formula, space group, case, method, remark, result
a-In-Ga-O (cation ratio In:Ga = 1:2), -, "In atom (neighbours O at 2.11, 2.13, 2.25, 2.26, 2.27 and 2.50 Å; nearest metal Ga at 3.10 Å; 4.33 Å from the defect) at an O vacancy holding one H (charge 0; as H on metal; the missing O was bonded to 4 Ga; nearest metals Ga at 1.7 Å, Ga at 2.0 Å, Ga at 2.1 Å, Ga at 2.1 Å and Ga at 3.3 Å)", LAK on r2SCAN geometries, a learned potential made the glass; this form is never the stable one in HSE06, net s spin on the atom (in its PAW sphere) 0.006 electrons; net p spin on the atom (in its PAW sphere) 0.003 electrons; net d spin on the atom (in its PAW sphere) 0.001 electrons
gaseous OsF5, -, name: osmium pentafluoride, G0W0@ωB97X-D3(BJ)//ωB97X-D3(BJ), not checked against measurements, "binding energy of occupied level 7 (counted from the highest, with levels of like energy grouped) 16.1 eV; binding energy of occupied level 8 (counted from the highest, with levels of like energy grouped) 16.5 eV; binding energy of occupied level 9 (counted from the highest, with levels of like energy grouped) 16.9 eV; binding energy of occupied level 10 (counted from the highest, with levels of like energy grouped) 17.7 eV; binding energy of occupied level 11 (counted from the highest, with levels of like energy grouped) 18.2 eV; binding energy of occupied level 12 (counted from the highest, with levels of like energy grouped) 18.8 eV"
cyclo[CH(SiI)CHCHCHCH]* dissociating to (Cp)* + SiI* on the silicon/titanium-terminated C54-TiSi2(131) surface (axes a < b < c), -, -, harmonic transition-state theory on r2SCAN+rVV10//rev-vdW-DF2, the same calculation in rev-vdW-DF2 missed its lab check on barriers, "log10 of the forward rate constant in s⁻¹ (200 °C) 3.8; log10 of the forward rate constant in s⁻¹ (300 °C) 5.6; log10 of the forward rate constant in s⁻¹ (400 °C) 6.8; log10 of the backward rate constant in s⁻¹ (300 °C, per site at unit coverages) -6.9"
polar dissociation of an isolated MoO2Cl2(AsH3) molecule to MoO2Cl(AsH3)⁺ and Cl⁻ by electron impact, -, -, CCSD(T)//ωB97X-D3(BJ), not checked against measurements; some of this molecule's thresholds have a large triples correction, thermochemical threshold energy at 0 K 7.37 eV
4H-SiC, P63mc, "As on Si's site next to interstitial H, on the quasi-cubic site of Si, net spin 1 μB at charge +1 and 0 μB at charge 0, in a metastable form at charge 0", HSE06 + one-dimensional multiphonon theory, "one charge is never the lowest (negative U); such values missed their lab check badly, and real capture can be far faster", direct multiphonon capture cross-section at 300 K (hole capture at charge 0) 2.1e-16 cm²; direct multiphonon capture cross-section at 150 K (hole capture at charge 0) 1.8e-16 cm²; direct multiphonon capture cross-section at 450 K (hole capture at charge 0) 3.3e-16 cm²; direct multiphonon capture coefficient at 300 K (hole capture at charge 0) 2e-09 cm³/s; activation energy of the capture cross-section near 300 K (hole capture at charge 0) 0.02 eV
"reaction Si(OH)3-OZr(OH)3 + H2O assisted by H3PO4 (aqueous Si–O cleavage, Zr silicate cluster model)", -, "3 further explicit waters, etchant at 1 mol/L, associative path", ωB97M-V/SMD//B3LYP-D4, "this method missed its lab check; the change with temperature is unreliable; the metal has fewer neighbors than in many solids, so may react far more easily than its film; the metal may hold too few waters; forms with a further bridge, which can be much lower, were left out", "log10 of the Eyring rate per bond in s⁻¹ (80 °C, 1 mol/L of etchant) 0.9; log10 of the Eyring rate per bond in s⁻¹ (160 °C, 1 mol/L of etchant) 3.0"
"stepped silicon (001)-(2×1) surface, rebonded SB edge structure, all other surface sites capped by H", -, "reaction C2H4(g) → C2H4* (addition to dangling bonds; one C atom bonds to each site) at the two atoms of the upper terrace's last dimer (bare Si and bare Si), 4.73 nm² cell", transition-state theory on rev-vdW-DF2//r2SCAN+rVV10, r2SCAN+rVV10 missed its lab check on barriers, "log10 of the rate of crossing the barrier in s⁻¹ (from the gas at 1 Torr, per free site, 400 °C) 4.5; log10 of the rate of crossing the barrier in s⁻¹ (from the gas at 1 Torr, per free site, 600 °C) 3.9; log10 of the rate of crossing the barrier in s⁻¹ (from the gas at 1 Torr, per free site, 800 °C) 3.6; log10 of the rate of crossing the barrier in s⁻¹ (from the gas at 1 Torr, per free site, 1000 °C) 3.4"
melt-quenched amorphous InGaZnO4 (quench rate 3 K/ps), -, "O atom (neighbours Ga at 1.83 Å (which has 4 O), In at 2.05 Å (5 O), In at 2.23 Å (6 O)), defect-free, quenched sample 5, 1 eV broadening, energy scale calibrated to ZnO's measured peak", r2SCAN with half a core hole, not checked against measurements; a learned potential made the glass, peak cross-section of the O K-edge absorption (1st of 4 peaks) 0.99 Mb; peak cross-section of the O K-edge absorption (2nd of 4 peaks) 0.95 Mb; peak cross-section of the O K-edge absorption (3rd of 4 peaks) 0.82 Mb; peak cross-section of the O K-edge absorption (4th of 4 peaks) 0.43 Mb
otherwise H-covered diamond(001)-2×1, -, "reaction BH2* → BH* + H* (decomposition of an adsorbed fragment; the group's H moves to a surface C atom that is bonded to its site) at the two atoms of one dimer (C-BH2 and bare C), 1.01 nm² cell", r2SCAN+rVV10, not checked against measurements; other bonds change too; the surface rearranged as it relaxed, reaction energy 0.37 eV
rutile TiO2, P42/mnm, "Ni on Ti's site, net spin 0 μB at charge 0 and 1 μB at charge -1", DFT-HSE06, "the same atoms are lower as another defect; the spin is unsure; a lower electronic state was found; depends on the cell's size; such barriers missed their lab check, and real ones can be far lower", Marcus capture barrier (electron capture at charge 0) 0.88 eV
the first transition state in the aqueous cleavage of the Si-O bond of SiF3-OAl(OH)2(H2O) (a cluster model of a silicate of Al) by HF2⁻, -, "3 further explicit waters, etchant at 1 mol/L, associative path; at this point: Si-F forms", ωB97M-V/SMD//B3LYP-D4, -, Si-O Wiberg bond order (bond to the leaving group) 0.88; intrinsic atomic orbital charge on the central Si 2.07 e; intrinsic atomic orbital charge on the leaving O -1.06 e; Si-F Wiberg bond order (forming bond) 0.14
a-In-Zn-O (cation ratio In:Zn = 1:1), -, "O atom (bonded to 3 In and 1 Zn; 3.13 Å from the defect) at interstitial H (charge -1; as H on metal; nearest metals Zn at 1.7 Å, In at 1.9 Å, Zn at 2.9 Å, Zn at 3.3 Å and Zn at 3.4 Å)", LAK on r2SCAN geometries, such values missed their lab check; a learned potential made the glass; usually not the lowest form at this charge; includes a lasting rearrangement of the glass, quadrupole coupling C_Q of ¹⁷O -1.30 MHz